Calculated properties

Crystal & System & Functional & Remark & Energy relative to the monoclinic phase [meV per formula unit] \\
\hline
Ge-substituted ZrO$_{2}$ with the tetragonal P42/nmc structure and an Ge cation fraction of 18.8% & zero external stress, random alloy modelled by one Zr$_{26}$Ge$_{6}$O$_{64}$ SQS & r2SCAN+rVV10 & this method missed its lab check; the monoclinic phase is strongly distorted & -23.4 \\